Computed values

compound	method	remark	result	expt.
orthorhombic NiSb2(010)/tetragonal Na2HgO2(001)	r²SCAN+rVV10 with HSE06 band edges	this method failed a lab check: a barrier's change between two metals on one substrate	Ec − EF at the interface 1.99 eV; EF − Ev at the interface 0.798 eV	-
CdTe(001) with a Ru overlayer	r²SCAN with HSE06 band edges	this method failed a lab check: a barrier's change between two contacts on one III–V crystal; this method failed a lab check: a barrier's change between two nitrides or other such compounds on Si or Ge	Ec − EF at the interface 0.601 eV; EF − Ev at the interface 0.642 eV	-
Si(111) with a Ca overlayer	r²SCAN with HSE06 band edges	-	Ec − EF at the interface 0.485 eV; EF − Ev at the interface 0.634 eV	Ca on Si: Schottky barrier for electrons = 0.4 eV (n-type Si, polycrystalline metal, I-V)
tetragonal VNi3(112)/cubic BP(110)	r²SCAN+rVV10 with HSE06 band edges	this method failed a lab check: a barrier's change between two metals on one substrate	Ec − EF at the interface 1.19 eV; EF − Ev at the interface 0.758 eV	-
Fm-3m Cu(100) on P42/mnm TiO2(100), fit 3	r²SCAN+rVV10 with HSE06 band edges	this method failed a lab check: a barrier's change between two metals on one substrate	Ec − EF at the interface 0.465 eV; EF − Ev at the interface 2.91 eV	-
Fm-3m NdSb(100) on R-3 In6WO12(11-20)	r²SCAN+rVV10 with HSE06 band edges	this method failed a lab check: a barrier's change between two metals on one substrate; 4f levels left out	Ec − EF at the interface 0.204 eV; EF − Ev at the interface 3.52 eV	-
cubic Ag(100)/orthorhombic BaZnF4(010), lattice match 2	r²SCAN+rVV10 with HSE06 band edges	this method failed a lab check: a barrier's change between two metals on one substrate	Ec − EF at the interface 1.64 eV; EF − Ev at the interface 5.52 eV	-
cubic V3Sn(100)/orthorhombic InI(010)	r²SCAN+rVV10 with HSE06 band edges	this method failed a lab check: a barrier's change between two metals on one substrate	Ec − EF at the interface 0.186 eV; EF − Ev at the interface 1.23 eV	-
cubic Ta(100)/monoclinic BiVO4(010)	r²SCAN+rVV10 with HSE06 band edges	this method failed a lab check: a barrier's change between two metals on one substrate	Ec − EF at the interface 0.591 eV; EF − Ev at the interface 2.55 eV	-
P63/mmc RhTe(10-10) on P63mc InN(11-20)	r²SCAN+rVV10 with HSE06 band edges	this method failed a lab check: a barrier's change between two metals on one substrate	Ec − EF at the interface -0.641 eV; EF − Ev at the interface 1.33 eV	-
cubic LuRh2(110)/cubic BN(110)	r²SCAN+rVV10 with HSE06 band edges	this method failed a lab check: a barrier's change between two metals on one substrate	Ec − EF at the interface 2.83 eV; EF − Ev at the interface 2.96 eV	-
hexagonal TaB2(10-12)/tetragonal FeGa3(001)	r²SCAN+rVV10 with HSE06 band edges	this method failed a lab check: a barrier's change between two metals on one substrate	Ec − EF at the interface 0.576 eV; EF − Ev at the interface 0.345 eV	-
rhombohedral Ni3S2(01-12)/orthorhombic P(010)	r²SCAN+rVV10 with HSE06 band edges	this method failed a lab check: a barrier's change between two metals on one substrate	Ec − EF at the interface 0.422 eV; EF − Ev at the interface -0.0292 eV	-
cubic Co2FeAl(110)/cubic La2Hf2O7(110)	r²SCAN+rVV10 with HSE06 band edges	this method failed a lab check: a barrier's change between two metals on one substrate	Ec − EF at the interface 2.61 eV; EF − Ev at the interface 3.29 eV	-
orthorhombic TiSi(001)/cubic AlAs(110)	r²SCAN+rVV10 with HSE06 band edges	this method failed a lab check: a barrier's change between two metals on one substrate	Ec − EF at the interface 0.806 eV; EF − Ev at the interface 1.17 eV	-
GaAs(100) with a ZrN overlayer	r²SCAN with HSE06 band edges	this method failed a lab check: a barrier's change between two contacts on one III–V crystal; this method failed a lab check: a barrier's change between two nitrides or other such compounds on Si or Ge	Ec − EF at the interface 0.539 eV; EF − Ev at the interface 0.686 eV	ZrN on GaAs: Schottky barrier for electrons = 0.92 eV (n-type, after 900 C 10 s anneal, I-V)
Sb(0001) on orthorhombic perovskite-type LaScO3(001)	r²SCAN+rVV10 with HSE06 band edges	-	Ec − EF at the interface 3.47 eV	-
Ga2AsP(001) with a Cu overlayer	r²SCAN with HSE06 band edges	this method failed a lab check: a barrier's change between two contacts on one III–V crystal; this method failed a lab check: a barrier's change between two nitrides or other such compounds on Si or Ge	Ec − EF at the interface 1.11 eV; EF − Ev at the interface 0.695 eV	-
hexagonal HfB2(10-11)/tetragonal AcOBr(001)	r²SCAN+rVV10 with HSE06 band edges	this method failed a lab check: a barrier's change between two metals on one substrate	Ec − EF at the interface 1.44 eV; EF − Ev at the interface 3.74 eV	-
monolayer MoTe2 in contact with Al(110)	r²SCAN+rVV10 with HSE06 band edges	this method failed a lab check: a barrier's change between two contacts, against spectra	Ec − EF at the interface 0.433 eV; EF − Ev at the interface 0.943 eV	-
monolayer MoSe2 in contact with 1T-TaS2	r²SCAN+rVV10 with HSE06 band edges	this method failed a lab check: a barrier's change between two contacts, against spectra	Ec − EF at the interface 1.23 eV; EF − Ev at the interface 0.573 eV	-
Pm-3m FeCo(110) on R-3m RbLuS2(10-14)	r²SCAN+rVV10 with HSE06 band edges	this method failed a lab check: a barrier's change between two metals on one substrate	Ec − EF at the interface 0.735 eV; EF − Ev at the interface 2.50 eV	-
monoclinic CoGe(110)/monoclinic ZrS3(001)	r²SCAN+rVV10 with HSE06 band edges	this method failed a lab check: a barrier's change between two metals on one substrate	Ec − EF at the interface 0.225 eV; EF − Ev at the interface 1.74 eV	-
monolayer WS2 in contact with ZrTe2	r²SCAN+rVV10 with HSE06 band edges	this method failed a lab check: a barrier's change between two contacts, against spectra	Ec − EF at the interface 1.17 eV; EF − Ev at the interface 0.900 eV	-